1. IrNaS2(10-10) [P-3m1, trigonal], 9.4 Å film: DFT-r2SCAN ionisation energy 4.63 eV
2. AgBi2O3F [P21/m], (010) surface, 8.9 Å film: DFT (LDA) ionisation energy 5.31 eV
3. VAuAg2S4(100) [I-42m, tetragonal], 13.8 Å film: DFT-HSE06 ionisation energy 6.25 eV
4. Cs2Rb2OAt2 [I4/mmm], (100) surface, 8.5 Å film: DFT-PBEsol ionisation energy 2.74 eV
5. Al5P2AsSb2(100) [Imm2, orthorhombic], 6.1 Å film: PBEsol+D3 ionisation energy 5.00 eV
6. CaGeO3(001) [C2/c, monoclinic], 10.7 Å film: DFT-HSE06 ionisation energy 6.73 eV
7. Sb2AsSe2 [C2/m, monoclinic], two-dimensional (2D) nanosheet, 2 layers: DFT-r2SCAN ionisation energy 4.46 eV
8. ordered GaSe0.25S0.75 [C2/m, monoclinic], two-dimensional (2D) nanosheet, 2 layers: PBEsol+D3(BJ) ionisation energy 5.80 eV
9. CsYSnCl6 [P312], (11-20) surface, 3.6 Å film: DFT-PBEsol ionisation energy 6.45 eV
10. ordered ZnS0.4Te0.6(100) [I-4m2, tetragonal], 6.2 Å film: HSE12s ionisation energy 5.68 eV
11. BiYSe(100) [P4/nmm, tetragonal], 8.4 Å film: TASK ionisation energy 4.51 eV
12. Ca2AuBi [Fm-3m], (110) surface, 10.6 Å film: DFT-PBEsol ionisation energy 3.39 eV
13. GaInS2Se(010) [Cm, monoclinic], 5.7 Å film: DFT (LDA) ionisation energy 5.93 eV
14. NbLaO4(110) [Cmc2_1, orthorhombic], 7.6 Å film: DFT-r2SCAN ionisation energy 6.02 eV
15. CaBa2S3(100) [Immm, orthorhombic], 4.3 Å film: DFT-PBEsol ionisation energy 4.07 eV
16. RbSiH3 [P21/m], (100) surface, 13.8 Å film: r²SCAN+D3(BJ) ionisation energy 4.65 eV
17. HfSSe [Cm, monoclinic], two-dimensional (2D) nanosheet, 2 layers: HSE06+D3 (remark: doubtful) ionisation energy 6.39 eV
18. KCrOsO6 [P312], (11-20) surface, 7.6 Å film: DFT (LDA) (remark: not the ground state) ionisation energy 5.74 eV
19. PtCs2H4(100) [P4_2/mnm, tetragonal], 15.2 Å film: DFT-PBEsol ionisation energy 4.37 eV
20. Ba2GeO2Te2(010) [P2_1/m, monoclinic], 6.4 Å film: DFT-HSE06 ionisation energy 5.53 eV
21. NiPdF6(11-20) [R-3, rhombohedral], 4.9 Å film: r²SCAN+rVV10 ionisation energy 9.07 eV
22. BiIrSe(001) [P2_13, cubic], 12.6 Å film: r²SCAN+D3(BJ)-ATM ionisation energy 4.74 eV
23. Co2CdF6(11-20) [P-31m, trigonal], 10.3 Å film: BLYP ionisation energy 5.51 eV
24. stannite HgCu2SiTe4(100) [I-42m, tetragonal], 12.2 Å film: DFT-PBEsol ionisation energy 4.75 eV